{"compound": "alpha-Al2O3", "space_group": "R-3c, no. 167", "system": "rhodium on the aluminum site, charge -2, spin 1, about C3 symmetry, nucleus: O with 4 Al at 1.84 to 2.00 Å, 4.83 Å from the atom with the most spin, mean of 3 alike", "method": "r2SCAN on HSE06 geometries", "e²qQ/h for ¹⁷O [MHz]": 2.93, "local spin population from Voronoi analysis [electrons]": 0.003}
{"compound": "monoclinic HfO2", "space_group": "P21/c", "system": "Mg on Hf's site next to W on Hf's site, charge -1, spin 1/2, about C1 symmetry, nucleus: O with 1 W at 1.96 Å, 1 Hf at 2.03 Å and 1 Mg at 2.04 Å, 1.96 Å from the atom with the most spin", "method": "r2SCAN on HSE06 geometries", "e²qQ/h for ¹⁷O [MHz]": -2.84, "local spin population from Voronoi analysis [electrons]": 0.041}
{"compound": "baddeleyite (O2Zr)", "system": "complex of calcium on the zirconium site and nitrogen on the oxygen site, charge +2, spin 1/2, on the O site with 3 Zr at a mean 2.09 Å, about C1 symmetry, nucleus: O with 4 Zr at 2.11 to 2.29 Å, 2.56 Å from the atom with the most spin", "method": "r2SCAN on HSE06 geometries", "e²qQ/h for ¹⁷O [MHz]": -0.90, "local spin population from Voronoi analysis [electrons]": 0.018}